Simulation summary

monoclinic hafnium oxide [P21/c], complex formed by an Y atom occupying a Hf lattice site and a Zr atom occupying a Hf lattice site, charge 0, spin 1/2, about C1 symmetry, nucleus: Hf with 7 O at 2.05 to 2.18 Å, 2.16 Å from the atom with the most spin by DD-PBE0 on HSE06 geometries (remark: the isotropic part lacks core polarization) -> ¹⁷⁷Hf Fermi contact hyperfine interaction -16.9 MHz, ¹⁷⁷Hf anisotropic hyperfine parameter b (A∥ = a + 2b) -0.65 MHz